compound & symmetry & system & functional & remark & result \\
\hline
HfTaC2 & R-3m & - & r²SCAN & - & cell length a 3.207 Å; lattice constant c 15.79 Å \\
MgSnPAs & Cc, #9 & - & PBEsol & - & effective mass of electrons 0.09 m0 \\
Fe$_{3}$Pt & P6$_{3}$/mmc, #194 & - & PET-OMat-S (machine-learned potential) & - & ΔE$_{f}$ -0.07 eV atom⁻¹ \\
La$_{5}$YSb$_{6}$(010) surface & C2/m, #12 & 6.8 Å film & HSE06 & doubtful & average DOS within approximately ±0.2 eV of the Fermi level 0.322 states/eV per atom \\
Pb$_{2}$HgS$_{3}$(100) surface & C2/m, #12 & 6.0 Å film & r²SCAN & - & ionisation energy 4.57 eV \\
Li2TlAsS4 & I-42m & (100) surface, 9.9 Å film & r²SCAN & - & ionisation energy 6.20 eV \\
TaMoIr2Co4 & Amm2 & neutral Ir-on-Mo antisite, 32-atom cell & PBEsol & - & average DOS within approximately ±0.4 eV of the Fermi level 0.907 states/eV per atom; DOS spin polarization near E$_{F}$ 0.80 %; total magnetic moment per cell 5.588 μ_B; maximum local spin moment 0.620 μ_B \\
VRuNiGa & I-4m2 & - & PBEsol & without LO-TO splitting & highest optical phonon frequency at Γ 262 cm-1 \\
Pd$_{5}$Sn$_{7}$ & I4mm, #107 & O$_{\mathrm{i}}^{0}$ defect, 36-atom cell & rVV10 & - & average DOS within approximately ±0.4 eV of the Fermi level 0.365 states/eV per atom \\
La2Rh3PdGa4 & C222 & Sn substituting for Ga (site 1 of 3), 1 in 12 & PBEsol & - & lattice constant c 10.27 Å; mean dopant–neighbour distance over the 4 closest atoms 2.638 Å; relative variation of the volume per atom 1.230 % \\
coesite (silica) & - & Bi$_{\mathrm{Si}}$ defect (site 2 of 2), 1 in 8 & vdW-DF2 & doubtful: it includes the strain energy of another functional's geometry & substitutional energy 7.27 eV \\
WPd8 & I4/mmm & - & PBEsol & - & V/N 14.5 Å³ per atom \\